First-principles data

compound & case & functional & remark & result \\
\hline
N(CH₃)₂* + N₂H₄* → HN(CH₃)₂* + NH₂NH* on Mo(110) & - & r2SCAN+rVV10//rev-vdW-DF2 & not checked against measurements & ΔEr (each adsorbed species calculated separately) -0.52 eV \\
SiH₂OH* → SiH₂* + OH* on Ru(101̄1) & - & rev-vdW-DF2 & not checked against measurements & ΔEr (each adsorbed species calculated separately) 0.39 eV \\
reaction Mo((CH3)3CN)2(HN(CH3)2)(N(CH3)2)(NH)* → Mo((CH3)3CN)2(N(CH3)2)(NH)* + HN(CH3)2* on Mo/N-terminated β-Mo2N(001) & - & r2SCAN+rVV10//rev-vdW-DF2 & this method puts whole depositions too far uphill; the program warned about an electronic state & ΔEr (each adsorbed species calculated separately) -1.69 eV \\
the reaction Ti(N(CH3)2)2* + H* → Ti(N(CH3)2)* + HN(CH3)2* on N/Ti-terminated TiN(100) & - & r2SCAN+rVV10//rev-vdW-DF2 & this method puts whole depositions too far uphill & ΔEr (each adsorbed species calculated separately) 1.18 eV \\
reaction Ir(cod)(Cp)* → Ir(cyclo[CCHCHCHCH])(cod)* + H* on Ir(211) & cod: 1,5-cyclooctadiene & optB88-vdW//rev-vdW-DF2 & this method puts whole depositions too far uphill & ΔEr (each adsorbed species calculated separately) -3.01 eV \\
reaction (Cp)* → cyclo[CCHCHCHCH]* + H* on Rh(111) precovered with 4.0 CO per nm² & simulation cell of 1.01 nm² in the surface plane & optB88-vdW//rev-vdW-DF2 & not checked against measurements & ΔEr (each adsorbed species calculated separately) 0.90 eV \\
amorphous hydrogenated silicon-rich nitride (SiN:H) with 13 atomic percent hydrogen (simulation cell Si₅₂N₅₆H₁₆) & reaction Si-N + H2O → Si-OH + H-N of one molecule with one Si-N bond, single representative site, d(Si–N) = 1.75 Å, attacked Si coordination: 1 H + 3 N, leaving N coordination: 3 Si, ∠Si–N–Si = 108° and 125° to the breaking bond & r2SCAN+rVV10 & this method missed its lab check on reaction energies; the glass is a bond-switching model; the attacked bond doesn't fully break & energy of the product minus that of the free molecule plus the empty glass 0.92 eV \\
β-Si3N4(0001) with 6.0 OH and 6.0 NH per nm² & reaction O-H* + HfCl4 → O-HfCl3* + HCl, 1.50 nm² cell & optB88-vdW//r2SCAN+rVV10 & not checked against measurements; the slab has a lower form & reaction energy from the separated reactants to the adsorbed products -0.17 eV; overall energy change of reaction from isolated reactants to isolated products 0.24 eV; overall energy change from isolated reactants to isolated products (with annealing of the surface) -0.20 eV; desorption energy E_des of the gas-phase product 0.41 eV \\
the reaction Ti(CH3)2Cp2* → Ti(CH3)2(Cp)* + (Cp)* on Al-terminated Al3Ti(110) & - & r2SCAN+rVV10//rev-vdW-DF2 & this method puts whole depositions too far uphill; may include the slab's own magnetism & ΔEr (each adsorbed species calculated separately) -0.47 eV \\
otherwise H-passivated Si(111) surface & reaction I* + H* → HI(g) (recombinative desorption) at two neighbouring top atoms (Si-I and Si-H), 1.15 nm² slab cell & HSE06-D3(BJ)//r2SCAN+rVV10 & not checked against measurements & ΔE_rxn (separated products) 3.43 eV \\
low-cristobalite SiO₂(101) carrying 4.9 single (non-geminal) silanols per nm² & reaction O-H* + Ru(EtCp)2 → O-Ru(EtCp)* + EtCpH (Ru(EtCp)2 = bis(ethylcyclopentadienyl)ruthenium) at a full inhibitor layer of (dimethylamino)trimethylsilane (bound by SiMe3(NMe2) + H* → SiC3H9* + C2H7N; 2.5 per nm²), lateral cell area: 1.63 nm² & rev-vdW-DF2//r2SCAN+rVV10 & not checked against measurements & reaction energy from the separated reactants to the adsorbed products 2.62 eV; overall energy change of reaction from isolated reactants to isolated products 2.46 eV \\
reaction (MeCp)* → cyclo[C(CH2)CHCHCHCH]* + H* on Si-terminated PtSi(011) (axes b < a < c) & - & optB88-vdW//rev-vdW-DF2 & not checked against measurements & ΔEr (each adsorbed species calculated separately) -0.75 eV \\
the reaction SiH3OC(CH3)(CHC(CH3)(O))* → SiH2OC(CH3)(CHC(CH3)(O))* + H* on Cu(111) & - & optB88-vdW//rev-vdW-DF2 & not checked against measurements; a lower, chelated state may have been missed & ΔEr (each adsorbed species calculated separately) -0.58 eV \\
WF₅* + AlH₃F* → WHF₅* + AlH₂F* on W(110) & - & optB88-vdW//rev-vdW-DF2 & this method puts whole depositions too far uphill & ΔEr (each adsorbed species calculated separately) 1.04 eV \\
clean Si(001)-(2×1) under +1.5% biaxial strain & reaction S (adatom) + Si (top layer) → S (top layer) + Si (adatom) (an adatom's exchange into the top layer), 2.44 nm² slab cell & rev-vdW-DF2//r2SCAN+rVV10 & not checked against measurements; a bare dimer is flat rather than buckled in some state; on this stretched face a flat dimer may be lower & reaction energy 0.94 eV; ΔE_rxn, product at the best site found 0.77 eV \\
F-covered monoclinic ZrO₂(1̄11), 18.0 F atoms/nm² & ligand transfer F* + SiHCl(CH3)2 → Cl* + SiHF(CH3)2, which hands Cl to a top Zr atom (originally bonded to 5 F and 3 O), lateral cell area of 1.33 nm² & RPBE//r2SCAN+rVV10 & not checked against measurements; the ligand ends on another atom; the starting site has a lower form; the surface is metastable, as it has a lower form & ΔEr from isolated reactants to desorbed products 0.27 eV \\
amorphous AlOF & ligand transfer F* + Sn(acac)2 → acac* + SnF(acac), which hands acac to a top Al atom (originally bonded to 4 F and 2 O), lateral cell area of 1.39 nm² & rev-vdW-DF2//r2SCAN+rVV10 & not checked against measurements; one site of one small amorphous model; the product has a lower form; the starting site has a lower form & ΔEr from isolated reactants to desorbed products 1.18 eV; desorption energy of the product molecule 0.68 eV \\
elementary step HCN* + * → CN* + H* on tetragonal MoSi₂(112) with Si termination & - & RPBE//rev-vdW-DF2 & not checked against measurements; the surface itself rearranges & ΔEr (each adsorbed species calculated separately) -0.28 eV \\
elementary step SiH₃SiH₂* + * → SiH₃* + SiH₂* on Si-terminated NbSi₂(101̄2) & - & r2SCAN+rVV10//rev-vdW-DF2 & not checked against measurements & ΔEr (each adsorbed species calculated separately) -0.31 eV \\